First-principles data

| compound | symmetry | system | method | remark | binding energy (positive for attraction) [eV] |
|---|---|---|---|---|---|
| cubic Cu | Fm-3m | Ni-F complex formed by replacing two Cu atoms with one Ni and one F, d = 4.33 Å vs 4.37 Å on the ideal lattice, 1 host neighbor in common, 108-site cell | PBEsol on rescaled r²SCAN geometries | the same calculation in r2SCAN missed its lab check on indium's pairs in Cu and Ag | -0.003 |
| hexagonal Ru | P6₃/mmc | Al_Ru + O_i defect complex, 96-site supercell, pair separation 2.90 Å, 3 common host neighbors, O coordinated by 4 Ru | RPBE on rescaled r²SCAN geometries | not checked against measurements | -0.110 |